Computed values

Compound & Space group & Case & Functional & Remark & Heat of formation [eV atom⁻¹] \\
\hline
Pd2Pt2WMo & Pmm2, orthorhombic & - & r2SCAN & doubtful: it includes the strain energy of another functional's geometry & -0.22 \\
FeCa2O3Br & P4/nmm, tetragonal & 2D form, 1L nanosheet & HSE06+D3(BJ) & not the ground state; doubtful: it includes the strain energy of another functional's geometry & -2.50 \\
HfTi6CN6 & R3m, rhombohedral & - & PBEsol & - & -1.77 \\
RuTaGe & P-6m2, hexagonal & - & GAM & - & -0.45 \\
TiHf3S2Se6 & C2, monoclinic & - & r2SCAN+D3(BJ) & - & -1.56 \\
In2Ga2B2AsSb5 & Pmm2, orthorhombic & - & PET-OMAD-S (machine-learned potential) & - & 0.13 \\
Cu2HgSnTe4 & I-42m & - & HSE06 & - & -0.28 \\
Nb3Sc6Li2NaN12 & Fmm2, orthorhombic & - & MACE-MPA-0 (machine-learned potential) & - & -1.42 \\
Nb2TaHf9O3 & P-3m1, trigonal & - & OFR2 & doubtful: it includes the strain energy of another functional's geometry & -1.07 \\
Zn3MgS3Te & Pm, monoclinic & - & WC & doubtful: it includes the strain energy of another functional's geometry & -0.84 \\
TiNa2F6 & P-31m, trigonal & - & RPA@r2SCAN & doubtful: it includes the strain energy of another functional's geometry & -3.32 \\
Ti2F3Br3 & Amm2, orthorhombic & - & rev-vdW-DF2 & - & -2.33 \\
Ca5SrSe6 & C2/m, monoclinic & - & r2SCAN & - & -2.33 \\
Sn3SSe5 & P31m, trigonal & - & PET-MAD-S 1.6+D3(BJ) (machine-learned potential) & - & -0.46 \\
Sc4Ni2ZnGa & R-3m & - & HSE06 & doubtful: it includes the strain energy of another functional's geometry & -0.49 \\
Hf6PtP2 & P-62m & - & MACE-MPA-0 (machine-learned potential) & - & -0.85 \\